Calculated properties

According to r2SCAN, interstitial Ni in B4C (space group Cm) has a nearest-neighbour Ni–C distance, charge state +2 of 2.01 Å and a nearest-neighbour Ni–B distance, charge state -2 of 1.94 Å.
At the PBE0-D3(BJ)//ωB97X-D3(BJ) level, the gas-phase dissociative electron attachment e⁻ + SiCpH2 → SiCpH + H⁻ (remark: not checked against measurements) shows a thermochemical threshold at 0 K of 1.59 eV.
According to rev-vdW-DF2//r²SCAN+rVV10, a neutral As atom on Ge's site in Ge(001)-(2×1)-H surface (surface cell area 1.28 nm²) (remark: r2SCAN+rVV10 missed its lab check) has a surface-layer segregation energy, referenced to the ninth layer, negative if favourable of 0.06 eV, a segregation energy from the ninth to the second atomic layer, negative if favourable of -0.15 eV, a segregation energy from the ninth to the third atomic layer (between the dimer rows), negative if favourable of 0.02 eV, a segregation energy from the ninth to the third atomic layer (under a dimer row), negative if favourable of -0.16 eV, a segregation energy from layer 9 to layer 4 (between dimer rows), negative if favorable of -0.02 eV and an E_seg, 9th → 4th layer, under a dimer row (negative if favorable) of -0.08 eV.
According to HSE06 on r²SCAN geometries, an O atom (bonded to 2 In and 2 Zn; 3.00 Å from the defect) at an O vacancy holding one H (charge -1; as H on metal; the missing O was bonded to 1 In, 1 Ga and 1 Zn; nearest metals Zn at 1.5 Å, Ga at 2.0 Å, In at 2.8 Å, In at 3.2 Å and Ga at 3.3 Å) in non-crystalline InGaZnO4 formed by cooling at 270 kelvin per picosecond (remark: such values missed their lab check; a learned potential made the glass; it may ionize in a larger cell; metals trap two of the electrons, and in HSE06 such forms are almost never as stable as charge +1) has a ¹⁷O NMR quadrupolar coupling parameter C_Q of -2.36 MHz.
At the optB88-vdW//rev-vdW-DF2 level, the bond scission of adsorbed SiCl2CH3 that gives SiClCH3* and Cl* on cobalt (0001) (remark: not checked against measurements) shows a reaction energy at infinite separation of the adsorbed species of -0.46 eV.
At the ωB97M-V//ωB97X-D3(BJ) level, the gas-phase dissociation IrOCl4⁺ (rearranged) → IrOCl3⁺ + Cl (remark: not checked against measurements) shows a ΔE_diss(0 K) of 1.38 eV.
At the optB88-vdW//rev-vdW-DF2 level, the elementary step CNC(CH2)NC* → CH2CNC* + CN* on Ru(0001) in the presence of 3.9 preadsorbed CN per nm² (1.02 nm² surface supercell) (remark: the same calculation in rev-vdW-DF2 missed its lab check on clean surfaces' barriers; the layer rearranges into a higher form than its reference, and a lower one may exist) shows an Ea from the adsorbed reactant of 1.13 eV and an activation energy of the reverse reaction from the separately adsorbed products of 0.54 eV.
According to CCSD(T) with measured sublimation enthalpies and rev-vdW-DF2's formation energy of the solid, the reaction TiCl4(g) + 13 AlH(CH3)2(g) → Al3Ti(s) + 6 Al(CH3)3(g) + 4 Al(CH3)2Cl(g) + 13/2 H2(g) has a reaction enthalpy ΔH at T = 298 K of -7.95 eV.
According to ωB97M-V//ωB97X-D3(BJ), the gas-phase dissociation HfCl3(OSiH3)⁺ → HfCl3 + SiH3O⁺ (rearranged) (remark: not checked against measurements) has a ΔE_diss(0 K) of 1.35 eV.
According to ωB97M-V//PBE0-D3(BJ), gaseous Cr(PF3)5 has a ground-state 2S+1 of 1.
According to r2SCAN, a Zn atom (bonded to 4 O; 2.95 Å from the defect) at an O vacancy (charge +2; the missing O was bonded to 3 In and 1 Zn; nearest metals In at 2.0 Å, In at 2.2 Å, In at 2.6 Å, Zn at 2.8 Å and Zn at 2.9 Å) in amorphous In-Zn oxide (In:Zn = 1:3) (remark: such values missed their lab check; a learned potential made the glass; includes a lasting rearrangement of the glass) has a ⁶⁷Zn quadrupolar coupling constant C_Q of 21.1 MHz and an asymmetry parameter η of the electric field gradient tensor of 0.66.
According to transition-state theory on optB88-vdW//r²SCAN+rVV10, (1-ethyl-1,4-cyclohexadiene)(ethylbenzene)ruthenium adsorbed on a full inhibitor layer of butanal (bound by butanal → C4H8O*; 0.9 per nm²) on amorphous Si3N4 with 4.3 NH2 and 4.3 NH per 100 Å² of surface (1.16 nm² surface unit cell) (remark: not checked against measurements; one patch of a glass that a learned potential made; the slab has a lower form; with estimated vibrations) has an Arrhenius parameter Ea of molecular desorption at 250 °C of 1.19 eV, a lg(k_des/s⁻¹), molecular desorption, T = 150 °C of 4.9, a lg(k_des/s⁻¹), molecular desorption, T = 250 °C of 7.7 and a lg(k_des/s⁻¹), molecular desorption, T = 350 °C of 9.5.
At the HISS level, a Mo interstitial (Mo_i) in monoclinic HfO2 (space group P21/c, No. 14) (total magnetic moment 0 μB for q = 0 and 1 μB for q = -1, metastable configuration at q = 0) (remark: a lower electronic state was found; the host also self-traps holes; such values missed their lab check) shows a vertical emission energy for radiative hole capture at charge state -1 of 4.49 eV.
At the B3LYP-D4/C-PCM level, aqueous Si-O scission with F⁻ as the etching species (Si(OSiH3)2(OCH3)-OSiH3 cluster for SiO2) (3 additional explicit water molecules, 1 M etchant, associative mechanism) (remark: this method missed its lab check) shows a Gibbs energy change at 25 °C on going from the structure at the foot of the ωB97M-V barrier to the one at its top of 96.6 kJ/mol.
At the RPBE on r²SCAN geometries level, Au diffusing by the vacancy mechanism in AlRu (space group Pm-3m, No. 221) (substituting for Ru, as a complex with a vacant Ru site) (remark: not checked against measurements) shows an impurity–vacancy binding energy (positive if attractive) of 0.20 eV.
At the r²SCAN ΔSCF on r²SCAN+rVV10 geometries level, an N atom (in C9H24N3Zr; bonded to 2 C and Zr, and to Si of the surface) of reacted Zr(NEtMe)4 (split into C9H24N3Zr (on O and Si) and C3H8N (on Si)) on dehydrated amorphous SiO2 with strained, exposed Si sites and 1.4 free OH/nm² (adsorbed at an areal density of 0.69/nm²) (remark: not checked against measurements; one small patch, and a learned potential made the glass; the surface is metastable, as it has a lower form; other products may be lower) shows a ΔEB(N 1s) relative to N bound to 2 C and Zr in TEMAZr vapor of 2.02 eV, an initial-state part of the N 1s shift (relative to N bonded to 2 C and Zr in gaseous Zr(NEtMe)4) of 2.40 eV and a final-state (screening) part of the N 1s shift (relative to N bonded to 2 C and Zr in gaseous Zr(NEtMe)4) of -0.38 eV.
According to LDA, Gd-doped m-Hf0.5Zr0.5O2 (P21/c), 6.25 cat% Gd, with 1.56% compensating O vacancies (-2% biaxial strain relative to the polar phase's (001) plane, lowest-energy orientation for this phase, one Hf15Zr15Gd2O63 SQS cell) (remark: not checked against measurements) has a minimum pseudocubic lattice parameter of 4.915 Å, an intermediate pseudo-cubic cell parameter of 5.109 Å and a maximum pseudocubic lattice parameter of 5.345 Å.
At the HSE06 level, a Si atom (bonded to 1 O at 1.73 Å and 2 Si at 2.40 Å; 0.0 Å from the defect's centre; 0.2 Å into the Si from the Si/SiO2 interface at the channel's upper face) at a Si dangling bond (backed by two Si and one O) (charge -1; 0.2 Å into the Si from the Si/SiO2 interface at the channel's upper face) in a stack of HfO2/SiO2/Si(001) stack with La doping in the dielectric (remark: one small model of the interface) shows a ground-state intrinsic atomic orbital (IAO) charge on the silicon atom of 0.19 e.
According to r2SCAN, an ordered alloy with B on 1 of 8 Ga sites in GaAs (space group F-43m, No. 216) (F-43m Ga7BAs8 cell, zero net charge, (111)[11-2] shear deformation with all other strains free to relax) has a shear-induced dilatation at 21% shear strain of -0.7 %, a shear-induced dilatation at 24.5% shear strain of -1.1 %, a shear-induced dilatation at 28% shear strain of -1.6 %, a shear-induced dilatation at 31.5% shear strain of -2.2 %, a shear-induced dilatation at 35% shear strain of -2.9 % and a shear-induced dilatation at 38.5% shear strain of -3.6 %.
According to r²SCAN+rVV10, Al–Y co-doped polar o-phase Hf0.5Zr0.5O2 (Pca2_1) with Al on 3.12% and Y on 3.12% of cation sites, compensated by vacancies on 1.56% of O sites (σ = 0, one Hf15Zr15AlYO63 SQS supercell, coherent polarization reversal with polar/spacer layer exchange) (remark: not checked against measurements) has a relative energy of the reversed state (initial state = 0, dopants not redistributed) of 22.0 meV per formula unit and a switched charge density along c divided by two (Ps) of 46.6 μC/cm2.
At the r2SCAN level, dual cation-doped m-Hf0.5Zr0.5O2 (P21/c) with Y on 6.25% and Ce on 3.12% of cation sites and charge-compensating vacancies on 1.56% of O sites (cell and ions relaxed to zero stress, single Zr15Hf14Y2CeO63 SQS cell) shows a minimum pseudocubic lattice parameter of 5.181 Å, an intermediate pseudo-cubic cell parameter of 5.217 Å and a maximum pseudocubic lattice parameter of 5.352 Å.
At the ωB97M-V//ωB97X-D3(BJ) level, the gas-phase ion-pair dissociation e⁻ + InHFCl → InHCl⁺ + F⁻ + e⁻ (remark: not checked against measurements) shows a thermochemical threshold at 0 K of 8.82 eV.
At the r2SCAN level, a Ga atom (bonded to 5 O at 1.87 to 2.09 Å) in gallium zinc oxide (amorphous, 5 Ga per 1 Zn) (no defects, quench #1) (remark: such values missed their lab check; a learned potential made the glass) shows a gallium-71 quadrupolar coupling C_Q of -24.3 MHz and an asymmetry parameter η of the electric field gradient tensor of 0.56.
According to RPBE on rescaled r²SCAN geometries, cleavage through a sheet of P on Al sites in the (111) plane of Al (space group Fm-3m, No. 225) (3.63 P atoms/nm² (1 per 4 primitive surface cells), charge-neutral supercell, cleaved between atomic layers 2.30 Å apart) (remark: not checked against measurements) has a relaxed W_sep (total for the two surfaces) of 1.041 J/m².
According to ωB97M(2) with measured sublimation enthalpies, the reaction RhH(CO)4(g) + 4 O3(g) → Rh(s) + 4 CO2(g) + 1/2 H2(g) + 4 O2(g) (remark: the same calculation in ωB97M-V missed its lab check) has a reaction enthalpy ΔH at T = 298 K of -17.67 eV.
At the transition-state theory on rev-vdW-DF2//r²SCAN+rVV10 level, the reaction Hf(NMe2)4 → C8H23HfN4* + H* (by C-H scission, on the surface's metal atoms; Hf(NMe2)4 = tetrakis(dimethylamido)hafnium) at a full inhibitor layer of bis(dimethylamino)dimethylsilane (bound by SiMe2(NMe2)2 → SiC4H12N* + C2H6N*; 1.1 per nm²), less one molecule per cell, on clean (100) surface of TiN (1.78 nm² supercell, gas pressure 10 Pa) (remark: not checked against measurements; with estimated vibrations) shows an Arrhenius activation energy for reaction from the adsorbed state (250 °C) of 2.43 eV, a log10 of the surface reaction rate constant relative to the adsorbed state, k in s⁻¹, T = 250 °C of -10.3 and a log10 of the reaction probability at 250 °C of -9.8.
According to ωB97X-D3(BJ), gaseous ZrCl4(PH3)⁻ (doublet, anion of: tetrachloro(phosphine)zirconium) has a highest Hirshfeld-partitioned spin population at a single Cl center of 0.04 and a Hirshfeld spin population on the PH₃ ligand of 0.08.
According to RPBE, adsorbed Mo cluster of size n = 5 on Ir(111) (adsorbed without reacting with the surface) (remark: the same calculation in r2SCAN+rVV10 missed its lab check) has an energy of the heaped or upright form less the flat-lying form of 1.15 eV.
According to r²SCAN+rVV10, (Al, Sb) co-doped anatase TiO2 (1 Al_Ti + 1 Sb_Ti in 8 f.u.) (lowest-energy config. found, stress = 0, SG P-42m, ideal anatase axes, a ≤ b) (remark: this method missed its lab check) has a polar soft-mode frequency ωSM along a of 240 cm-1, a polar soft-mode frequency ωSM along b of 240 cm-1, an ω_soft (E ∥ c) of 385 cm-1, a Δε_soft/ε_ion along a of 0.10, a ratio of the soft-mode dielectric strength to the ionic permittivity along b of 0.10 and a soft-mode share of the c-axis lattice permittivity of 0.66.
At the ωB97X-D3(BJ) level, gaseous SiMe3(O2CH) (name: (formato)trimethylsilane) shows a largest C–Si–O bond angle of 151 ° and an oxygen–silicon–oxygen angle of 49 °.
According to r²SCAN + dilute-defect thermodynamics with r²SCAN vibrations, interstitial La in Al2La (space group Fd-3m) (in an open site, not as a dumbbell, lowest such form found) (remark: not checked against measurements) has a lg cd at thermal equilibrium, 400 °C, stoichiometric material, cd per lattice site of -43.0, a lg cd at thermal equilibrium, 400 °C, +0.2 at.% Al off stoichiometry, cd per lattice site of -49.1 and a lg cd at thermal equilibrium, 400 °C, +0.2 at.% La off stoichiometry, cd per lattice site of -34.7.
According to DLPNO-CCSD(T)/CBS//B3LYP-D4 plus ωB97M-V/SMD solvation, the aqueous cleavage of the Si-Si bond of SiF3-SiH3 (a cluster model of silicon) by HF (3 further explicit waters, etchant at 1 mol/L, associative path) (remark: this method missed its lab check; the change with temperature is unreliable; a lower path may exist) has a log10 of the Eyring rate constant per bond (s⁻¹) at 80 °C and 1 M etchant of -4.9.